Computed values

TiNb5W2Al4 in No. 107, +3.6% [110]/[001] shear strain by PBEsol (remark: without LO-TO splitting) → highest phonon wavenumber at q = 0 (without LO–TO splitting) 337 cm-1
Sc3MnIn2 in No. 123 by PBEsol → ρ_calc 5.972 g/cm3, mean nearest-neighbour (NN) spacing 2.891 Å, unit-cell parameter a 3.275 Å, unit cell dimension c 10.87 Å, ⟨dNN⟩ (Mn site, 8-fold coordination) 2.729 Å